DFT-PBEsol gives V3Mo8 (C2/m, no. 12) a theoretical band gap of 0.00 eV.

DFT-r2SCAN gives the (110) facet of TaRh5Ga4 (P4/mmm, no. 123) (6.2 Å film) a theoretical band gap of 0.00 eV.

DFT-HSE06 predicts that a (110) film of WTiO4 (about 7 Å thick ({100} on the underlying tetragonal axes), with Se for the outermost O) has a theoretical band gap of 0.62 eV.

DFT-HSE06 predicts that PbSiC2 (Amm2, no. 38) has a theoretical band gap of 0.00 eV.

r2SCAN+rVV10 predicts that CoPt3Al4 (R3, no. 146) has a theoretical band gap of 0.00 eV.

DFT-r2SCAN gives the (0001) facet of η-TiNi3 (14.4 Å film) a theoretical band gap of 0.00 eV.

DFT-PBEsol gives the (10-11) facet of ilmenite-type zinc metatitanate (4.2 Å film) a theoretical band gap of 2.89 eV. As measured, bulk ZnTiO3 (R-3) has a band gap of 3.06 eV.

N12 gives the (11-20) facet of PdAuSnSb (P3m1, no. 156) (4.2 Å film) a theoretical band gap of 0.00 eV.

DFT-HSE06 predicts that Th2N2S (P-3m1, no. 164) has a theoretical band gap of 2.41 eV.

r2SCAN+D3(BJ) predicts that an atomically thin sheet of Mo2VSe5Te (Cm, no. 8) (1 layer) has a theoretical band gap of 0.31 eV.

DFT (LDA) gives the (001) facet of BaSn2Te3 (C2/c, no. 15) (8.7 Å film) a theoretical band gap of 1.02 eV.

HSEsol predicts that the (10-10) surface of HfPo (P63/mmc) (9.6 Å film) has a theoretical band gap of 0.00 eV.

DFT-PBEsol gives beta-sodium gallate a theoretical band gap of 2.91 eV.

HISS gives Ir4AlIn2Sn3 (P2/m, no. 10) a theoretical band gap of 0.00 eV.

DFT-HSE06 gives the (110) facet of Sc2RhZn (Fm-3m, no. 225) (11.5 Å film) a theoretical band gap of 0.00 eV.

DFT-r2SCAN gives the (11-20) facet of TlMnVCl6 (P312, no. 149) (6.3 Å film) a theoretical band gap of 1.28 eV.

DFT-PBEsol predicts that Ta4GaGeC2 (P-6m2) has a theoretical band gap of 0.00 eV.

DFT-HSE06 gives an atomically thin sheet of Ge4SSe2Te (Pm, no. 6) (3 layers) a theoretical band gap of 1.39 eV.

DFT-HSE06 gives the (010) facet of Sr3InAlSi2 (Imm2, no. 44) (9.5 Å film) a theoretical band gap of 0.00 eV.

DFT-PBEsol predicts that the (10-10) facet of Ba7Sr4Ca (P-3m1, no. 164) (11.7 Å film) has a theoretical band gap of 0.00 eV.

DFT-HSE06 predicts that HfMoSi (Pnma, no. 62) has a theoretical band gap of 0.00 eV.

DFT-HSE06 predicts that Y2Ru4BCP2 (C2/m, no. 12) has a theoretical band gap of 0.00 eV.

HSE12s gives the (11-20) facet of MnFe2Ni (P3m1, no. 156) (3.7 Å film) a theoretical band gap of 0.00 eV.

HISS+SOC gives the (100) facet of BaIrGe (P4/nmm, no. 129) (8.4 Å film) a theoretical band gap of 0.00 eV.

DFT-HSE06 predicts that a thin (100)-oriented layer of PtSiS (about 9 Å thick, with O for the outermost S) has a theoretical band gap of 0.82 eV.

WC gives the (100) facet of Nb4Pt (Fmmm, no. 69) (3.4 Å film) a theoretical band gap of 0.00 eV.

HSE12s predicts that the (11-20) surface of Ti4AlSiN2 (P-6m2) (7.4 Å film) has a theoretical band gap of 0.00 eV.

HSE06+D3 gives SbS2 (C2/m, no. 12) a theoretical band gap of 1.81 eV.

BEEF-vdW predicts that an atomically thin sheet of VSnSSe3 (Pm, no. 6) (2 layers) has a theoretical band gap of 0.00 eV.

DFT-r2SCAN predicts that a thin (010)-oriented layer of FeCo5 (about 10 Å thick, with Ni for the outermost Co) has a theoretical band gap of 0.00 eV.

HISS predicts that ordered Cd0.4Zn0.6S (Cm, no. 8) has a theoretical band gap of 3.14 eV.

DFT-PBEsol predicts that hexagonal LaBr3 (P63/m) has a theoretical band gap of 3.22 eV. Experimentally, it has a band gap of 5.3 eV.